DFT results

With r2SCAN, we obtain for monoclinic CoPt3GeSi3 (Pm) an average DOS within approximately ±0.2 eV of the Fermi level of 0.272 states/eV per atom. With r2SCAN, we obtain for a sheet of MoReS3Se an average DOS within approximately ±0.2 eV of the Fermi level of 0.524 states/eV per atom. With PBE, we obtain for trigonal NbTaCN (P3m1) (+2.4% (0001) biaxial strain, out-of-plane dimension fixed) an average DOS within approximately ±0.2 eV of the Fermi level of 0.445 states/eV per atom and a Fermi velocity averaged over the Fermi surface of 4.463 10⁵ m/s. With TPSS, we obtain for monoclinic InBi (indium monobismuthide) (C2/m) (using the InSb cell parameters) an average DOS within approximately ±0.2 eV of the Fermi level of 0.513 states/eV per atom and a Fermi velocity averaged over the Fermi surface of 11.54 10⁵ m/s. With PBE, we obtain for orthorhombic Pd3Pt3Si2 (Pmmm) an average DOS within approximately ±0.2 eV of the Fermi level of 0.330 states/eV per atom. With r2SCAN, we obtain for orthorhombic GeTaCSn (Pmm2) an average DOS within approximately ±0.2 eV of the Fermi level of 0.453 states/eV per atom and a Fermi velocity averaged over the Fermi surface of 5.226 10⁵ m/s. Calculations on hexagonal InIrTh (P-62m) with LAK yield an average DOS within approximately ±0.2 eV of the Fermi level of 0.621 states/eV per atom. With r2SCAN, we obtain for tetragonal WZrYbO6 (P4mm) (using the YbTiWO6 cell parameters) (remark: doubtful) an average DOS within approximately ±0.2 eV of the Fermi level of 0.038 states/eV per atom. With PBEsol, we obtain for tetragonal Ni3Co3Sb2 (P4mm) ([100] axis strained by +1%, remaining dimensions unchanged) an average DOS within approximately ±0.2 eV of the Fermi level of 0.758 states/eV per atom, a spin polarization P close to the Fermi level of -23.97 %, a largest local spin magnetic moment μ_spin of 0.568 Bohr magnetons, a strain energy E_s of 1.132 meV atom⁻¹ and a σ (uniaxial, tension positive) of 3.108 GPa. With r2SCAN, we obtain for gamma-CuTi-type AgTi an average DOS within approximately ±0.2 eV of the Fermi level of 0.397 states/eV per atom and a Fermi velocity averaged over the Fermi surface of 4.577 10⁵ m/s. Calculations on orthorhombic Al3Cu3MoW (Pmm2) ([100] axis strained by +1.6%, remaining dimensions unchanged) with PBE yield an average DOS within approximately ±0.2 eV of the Fermi level of 0.524 states/eV per atom, a strain energy E_s of 2.199 meV atom⁻¹ and a σ (uniaxial, tension positive) of 3.248 GPa. With r2SCAN, we obtain for hexagonal Ni5Sc (P6/mmm) an average DOS within approximately ±0.2 eV of the Fermi level of 0.773 states/eV per atom, a spin polarization P close to the Fermi level of -55.62 % and a largest local spin magnetic moment μ_spin of 0.515 Bohr magnetons.